DFT results

Calculations on the SrCoSeO6(11-20) surface [No. 149] (4.9 Å thick film) with DFT (PBEsol) yield an ionization potential of 6.6 eV.

Calculations on the wurtzite lithium bromide(10-10) surface [No. 186] (7.2 Å thick film) with DFT (PBEsol) yield an ionization potential of 7.2 eV.

Calculations on a sheet of ThOHCl [No. 166] (3 ML) with HISS yield an ionization potential of 9.2 eV.

With hybrid DFT (HSE06), we obtain for a (001) film of RbNaMgO2 (about 9 Å thick (on the ordered crystal's own axes), with K for the outermost Rb) an ionization potential of 4.5 eV.

With DFT (LDA), we obtain for the (10-10) surface of Ca2CdO3 [P-3m1] (11.7 Å film) an ionization potential of 3.8 eV.

Calculations on the CdZn2S2Se(11-20) surface [No. 160] (5.9 Å thick film) with DFT (PBEsol) yield an ionization potential of 6.0 eV.

With hybrid DFT (HSE06), we obtain for the HgAs2(11-20) surface [No. 164] (7.4 Å thick film) an ionization potential of 4.9 eV.

With DFT (r2SCAN), we obtain for the (010) surface of Fr4RbBr5 [Immm] (7.3 Å film) an ionization potential of 5.8 eV.

Calculations on the Cs5F4Cl(100) surface [No. 12] (12.5 Å thick film) with r²SCAN+SOC yield an ionization potential of 4.8 eV.

Calculations on the CdZn2SeTe2(100) surface [No. 119] (10.7 Å thick film) with DFT (r2SCAN) yield an ionization potential of 5.4 eV.

Calculations on a sheet of HfZrS2Se2 [C2/m] (5 layers) with SCAN+rVV10 yield an ionization potential of 6.2 eV.

With HSE06+D3(BJ), we obtain for a sheet of In3GaSe3S [No. 6] (1 ML) (remark: doubtful) an ionization potential of 6.4 eV.

Calculations on the LaO2(100) surface [No. 71] (11.1 Å thick film) with DFT (r2SCAN) yield an ionization potential of 3.7 eV.

Calculations on the Ruddlesden-Popper Rb3Cd2Cl7(100) surface (7.8 Å thick film) with vdW-DF3-opt1 yield an ionization potential of 6.1 eV.

With DFT (PBEsol), we obtain for a (001) slab of Ca2SiO4 (dicalcium silicate) [No. 15] (14.9 Å thick film) an ionization potential of 6.6 eV.

Calculations on the (110) surface of Pb2HgO2Cl2 [C2/m] (11.0 Å film) with DFT (r2SCAN) yield an ionization potential of 6.4 eV.